Compound	Space group	Case	Theory	Li nearest-neighbour distance at the dislocation core (q = -2) [Å]	Loewdin partial charge of the lithium atom at the dislocation core, for overall defect charge -2 [e]	Distance of the lowest-energy site from the dislocation core centre, charge state -2 [Å]	Voronoi excess volume, before segregation, of its most favourable core site at charge -2 [%]
gallium nitride	P6₃mc	Ga-site Li at an a-type TED, Burgers vector 1/3⟨11-20⟩, line along [0001], glide plane (1-100), core structure: 8 ring, one defect per 10.4 Å of line	r2SCAN	2.08	0.78	2.5	15.6